crystal  system  functional  a$_{iso}$(¹⁷O) [MHz]  anisotropic part b of the ¹⁷O hyperfine interaction (A∥ = a$_{iso}$ + 2b) [MHz]  ¹⁷O quadrupole coupling constant [MHz]  ∫(ρ↑ − ρ↓) dV over the atom's Voronoi cell [electrons]
baddeleyite-type hafnia  hydrogen interstitial paired with indium on the hafnium site, charge +1, spin 1/2, about C1 symmetry, nucleus: O with 3 Hf at 2.09 to 2.14 Å and 1 O at 2.32 Å, 2.32 Å from the atom with the most spin  DD-PBE0 on HSE06 geometries  -44.9  -51.0  -4.80  0.312